r²SCAN+rVV10 run on a single Co adatom on Mo(110) with Ge in a quarter of its top layer (remark: the added element's arrangement is assumed) finished: nearest-neighbour distance to Ge at the preferred adsorption site = 2.35 Å, elevation above the unadsorbed surface's outermost atom at the energetically lowest site = 1.37 Å, Bader partial charge at the energetically preferred site = -0.19 e, Hirshfeld spin moment (absolute value) of the adsorbed atom at its global-minimum adsorption site = 1.88 μ_B